triclinic MgSb$_{2}$F$_{12}$ [P$\bar{1}$, No. 2] was studied in r2SCAN+rVV10, where its Mg root mean square displacement (1D RMSD) at 298 K equals 0.101 Å, its Sb root mean square displacement (1D RMSD) at 298 K equals 0.095 Å and its F root mean square displacement (1D RMSD) at 298 K equals 0.128 Å.